Compound	Symmetry	System	Theory	Result	lab value
Al2Ga3ScN6	P3m1	-	DFT-PBE	crystal density 4.578 g/cm^3; mean nearest-neighbour (NN) spacing 1.949 Å; length of lattice vector a 3.232 Å; c-axis length 15.72 Å; average distance from the Sc site to its 4 nearest neighbors 2.055 Å	-
GaAlP2	Cm	-	DFT-PBEsol	crystal density 3.246 g/cm^3; mean nearest-neighbour (NN) spacing 2.358 Å; length of lattice vector a 14.31 Å; unit cell dimension b 3.848 Å; c-axis length 9.192 Å; interaxial angle β in the conventional cell 105.8 °	-
In	Im-3m	-	DFT-PBE	crystal density 6.857 g/cm^3; mean nearest-neighbour (NN) spacing 3.306 Å; length of lattice vector a 3.817 Å; average distance from the In site to its 8 nearest neighbors 3.306 Å	In (A6, I4/mmm): density 7.31 g/cm³ (298 K)
AgNa2SbO4	P-6m2	-	DFT-PBE	crystal density 4.535 g/cm^3; mean nearest-neighbour (NN) spacing 2.119 Å; length of lattice vector a 3.762 Å; c-axis length 10.15 Å; average distance from the Ag site to its 3 nearest neighbors 2.172 Å	-
Al2Ga6NAs7	P3m1	-	DFT-PBEsol	crystal density 4.934 g/cm^3; mean nearest-neighbour (NN) spacing 2.347 Å; length of lattice vector a 3.918 Å; c-axis length 25.58 Å; average distance from the N site to its 4 nearest neighbors 2.198 Å	-
ordered Ba3Ge0.5Sn0.5O	P4/mmm	-	DFT (LDA)	crystal density 5.748 g/cm^3; mean nearest-neighbour (NN) spacing 2.879 Å; length of lattice vector a 5.329 Å; c-axis length 10.65 Å; average distance from the Ge site to its 12 nearest neighbors 3.745 Å	-
ZnN2O6	Pa-3	-1.5% biaxial strain in the (110) plane	DFT-PBEsol	crystal density 3.033 g/cm^3; mean nearest-neighbour (NN) spacing 1.351 Å; shortest N–X distance (X in the first shell) 1.257 Å; longest center-to-vertex distance in the N coordination polyhedron 1.260 Å; (110) out-of-plane strain 1.547 %	-
BiMn3Cu3Sb2	P3m1	-	DFT-PBEsol	crystal density 8.121 g/cm^3; mean nearest-neighbour (NN) spacing 2.586 Å; length of lattice vector a 4.270 Å; c-axis length 10.46 Å; average distance from the Bi site to its 4 nearest neighbors 2.653 Å	-
TeSe3	P4/mmm	-	DFT-r2SCAN	crystal density 6.084 g/cm^3; mean nearest-neighbour (NN) spacing 2.890 Å	-
ordered Ba0.5Sr0.5F2	P4/mmm	-	DFT-PBE	crystal density 4.473 g/cm^3; mean nearest-neighbour (NN) spacing 2.594 Å	-
Y3Ga2ScN6	Cm	-	DFT-PBEsol	crystal density 5.048 g/cm^3; mean nearest-neighbour (NN) spacing 2.058 Å; length of lattice vector a 12.19 Å; unit cell dimension b 3.565 Å; c-axis length 8.164 Å; interaxial angle β in the conventional cell 97.09 °	-
BiScCa2O6	P4/mmm	-	DFT-PBE	crystal density 5.046 g/cm^3; mean nearest-neighbour (NN) spacing 2.184 Å; length of lattice vector a 4.136 Å; c-axis length 8.272 Å; average distance from the Ca site to its 12 nearest neighbors 2.942 Å	-
Li6BiAsO8	P2	-	DFT-PBEsol	crystal density 5.042 g/cm^3; mean nearest-neighbour (NN) spacing 1.961 Å; length of lattice vector a 5.088 Å; unit cell dimension b 6.076 Å; c-axis length 5.107 Å; interaxial angle β in the conventional cell 108.9 °	-
Ga7P3Sb4	Imm2	-	DFT-PBE	crystal density 4.908 g/cm^3; mean nearest-neighbour (NN) spacing 2.536 Å; length of lattice vector a 4.183 Å; unit cell dimension b 4.183 Å; c-axis length 41.29 Å; average distance from the Ga site to its 4 nearest neighbors 2.563 Å	-
In4TeSe2S	P3m1	-	PBE+D3(BJ)	crystal density 5.406 g/cm^3; mean nearest-neighbour (NN) spacing 2.672 Å; length of lattice vector a 4.057 Å; average distance from the In site to its 4 nearest neighbors 2.702 Å	-
AlSc4BN6	P3m1	-	DFT-PBEsol	crystal density 3.406 g/cm^3; mean nearest-neighbour (NN) spacing 1.912 Å; length of lattice vector a 3.353 Å; c-axis length 15.11 Å; average distance from the Sc site to its 4 nearest neighbors 2.061 Å	-